Calculated properties

r²SCAN run on Ga2CuBaSi (Imm2, #44) finished: electric field gradient (EFG) Vzz at barium nuclei = 3.19 ×10²¹ V/m², ηQ(Ba) = 0.05, Ba quadrupolar coupling magnitude = 18.2 MHz, highest ν_NQR(Ba) = 9.10 MHz, electric field gradient (EFG) Vzz at copper nuclei = -2.59 ×10²¹ V/m², ηQ(Cu) = 0.77